With PBEsol, we obtain for Co2Ni2Cu3 (10-11) (R-3m, No. 166) (8.5 Å thick) a specific surface energy of 2.35 J/m2.

With PBEsol, we obtain for a film with its surfaces parallel to the (100) planes of ScGeO (roughly 7 angstroms thick, using the ordered phase's crystallographic axes) a lattice constant a of 3.694 Å, a unit-cell edge length b of 6.750 Å, an average nearest-neighbor distance ⟨d_NN⟩ of 2.187 Å and a thickness t measured between outermost atomic centres of 5.637 Å.

Calculations on ScRu4Sn6 (100) (I-42m, No. 121) (10.2 Å thick) with LDA (remark: doubtful: it includes the strain energy of another functional's geometry) yield a specific surface energy of 1.83 J/m2.

With SevenNet-l3i5 (machine-learned potential), we obtain for ordered Hf0.5Ti1.5Pd (P4mm, No. 99) a stiffness matrix element C44 of 40.68 GPa, a Poisson's ratio (Hill) of 0.399, a longitudinal acoustic velocity (polycrystalline average) of 4.613 km s⁻¹, a polycrystalline shear wave velocity of 1.894 km s⁻¹ and an elastic-constant Debye temperature T_D of 248.2 K.

Calculations on SrAu6Si (10-10) (R-3m, No. 166) (7.7 Å thick) with HSE06 yield a D(E) averaged from about 0.2 eV below to about 0.2 eV above E_F of 0.235 states/eV per atom.

With HISS, we obtain for a (100) film of BaAl2S4 (about 8 Å thick (on the ordered crystal's own axes), with O for the outermost S) a calculated lowest direct bandgap of 4.755 eV.

With SevenNet-l3i5 (machine-learned potential), we obtain for Ti2NbRu3 (P4/mmm, No. 123) a G_VRH of 37.75 GPa, a Hill Young's modulus E_H of 107.6 GPa, a stiffness matrix element C11 of 299.2 GPa, a stiffness matrix element C12 of 200.1 GPa, a stiffness matrix element C13 of 213.6 GPa and a stiffness matrix element C33 of 311.7 GPa.

With r2SCAN, we obtain for Ti3GaC (110) (C2/m, No. 12) (5.9 Å thick) an average nearest-neighbor distance ⟨d_NN⟩ of 2.111 Å, a film thickness (nucleus to nucleus) of 5.060 Å and a min. internuclear distance of 1.963 Å.

With MVS, we obtain for a neutral Zr-on-Cu antisite in Zr4CuP (P4/mcc) (24-atom cell) a D(E) averaged from about 0.4 eV below to about 0.4 eV above E_F of 0.766 states/eV per atom.

With LDA, we obtain for gadolinium phosphide (110) (Fm-3m, No. 225) (10.0 Å thick) a net magnetization of 3.53 μB/atom.

Calculations on As substituting for N in ZnAlNO (Pca21) (1 in 8) with PET-OMat-S (machine-learned potential) yield a substitution energy E_sub of 3.65 eV.

With PBEsol+D3(BJ), we obtain for arsenic on the selenium site (As_Se) in Hg3Se2Cl2 (I213, No. 199) (on 1 of 8 sublattice sites) a net spin magnetisation per cell of 1 Bohr magnetons and a highest spin moment of any atom of 0.394 Bohr magnetons.